| crystal | space group | method | states at Fermi level with spin-orbit coupling [per eV per atom] |
|---|---|---|---|
| tetragonal MgCuSn2P4 | I-4 | r2SCAN | 0.45 |